r2SCAN+rVV10 predicts that Cs4Rb3KBr8 (R-3m) has a mh* (ab plane) of 3.5 mₑ and a hole eff. mass (c direction) of 3.7 mₑ.

r2SCAN gives RbPaV₂O₈ (P-3m1) a mh* (ab plane) of 2.3 mₑ and a hole eff. mass (c direction) of 3.7 mₑ.

r2SCAN+rVV10 gives YAlSe₃ (Pm) an effective mass of holes in the b direction of 0.73 mₑ, a m*h (20° off [10−1]) of 0.82 mₑ and an effective hole mass mh parallel to [101] of 2.0 mₑ.

r2SCAN+rVV10 gives C20H20N2NiO10 (P-1) a m*h (14° off [10−1]) of 10 mₑ, a m*h (24° off [111]) of 20 mₑ and an effective mass of holes at 14° to the b-axis of 46 mₑ.

r2SCAN predicts that Li₂AcPO (Cmcm) has a hole mass along the a-axis of 0.25 mₑ, a hole eff. mass (c direction) of 1.1 mₑ and an effective mass of holes in the b direction of 3.2 mₑ.

r2SCAN+U+rVV10 gives niahite (NH₄MnPO₄·H₂O) a hole mass along the a-axis of 2.9 mₑ and a hole eff. mass (c direction) of 31 mₑ.

r2SCAN+rVV10 predicts that Ba₂BiPaS₆ (C2/m) has a hole mass 23° off the ab-plane normal of 2.0 mₑ, an effective mass of holes in the b direction of 2.9 mₑ and a m*h (3° off [10−1]) of 4.5 mₑ.

r2SCAN predicts that CaAg₂ZrF₈ (Pmmm) has an effective mass of holes in the b direction of 5.4 mₑ and a hole mass along the a-axis of 38 mₑ.

r2SCAN gives ZnWO₄ (P2₁/c) a hole mass 13° off the ab-plane normal of 0.60 mₑ, a hole effective mass at 13° from the a axis of 0.97 mₑ and an effective mass of holes in the b direction of 1.1 mₑ.

r2SCAN predicts that Cs₃YF₆ (I4/mmm) has a mh* (ab plane) of 1.6 mₑ.

r2SCAN+rVV10 predicts that Sr₂EuAsCl₃ (P4/mmm) has a mh* (ab plane) of 16 mₑ and a hole eff. mass (c direction) of 16 mₑ.

r2SCAN gives CuSnF₆ (P-1) a hole effective mass at 35° from the normal to the ac plane of 7.1 mₑ and an effective mass of holes at 14° to the b-axis of 15 mₑ.